According to r2SCAN+rVV10, the (001) face of CaCrO<sub>3</sub> (Pnma, #62) (slab thickness = 10.5 Å) (remark: not the ground state) has a WF of 5.16 eV.
At the DFT (r2SCAN) level, a Mo substitutional on Cr (MoCr) in La<sub>2</sub>Cr<sub>2</sub>C<sub>3</sub> (C2/m, #12) (1/8 substitution) shows a substitution energy E<sub>sub</sub> of -0.08 eV.